LaMg2N2 [P-3m1]; r²SCAN; rigidity modulus 79 GPa; modulus of elasticity in tension 194 GPa
BaCu2 [P6/mmm]; r²SCAN; magnetization M 0.00 Bohr magnetons per atom
NiCu3Ga4Al4 [R-3m]; r²SCAN; spectral width of the hyperbolic region 0.00 eV; chroma 21; CIE 1976 lightness (L*) 75; CIELAB a* 17; colour coordinate b* -12; lowest principal plasma energy 7.11 eV
LiGeBS4 [I-4]; r²SCAN; r2SCAN electronic dielectric constant 5.27
NaBO2 [R-3c]; r2SCAN, of the electrons alone, at long wavelengths; index of refraction (n) 1.541; linear birefringence 0.109 [measured: refractive index 1.57 (at 589 nm, middle principal value)]
SrPbMn2Si2O9 [Pca21]; r2SCAN+U; formation energy from the elements -2.62 eV/atom
Ag6Sn3Ge4Si3P12 [R3], (11-20) surface; r2SCAN+rVV10 (remark: may be polar); γ_surf 1.01 J/m^2
OsIrGeP3 [Pm], (010)-oriented surface; r²SCAN; workfunction 4.94 eV